MgCdSeS (space group Pc); r²SCAN; mean Se–neighbor distance (4 nearest neighbors): 2.593 Å; mean S–neighbor distance (4 nearest neighbors): 2.550 Å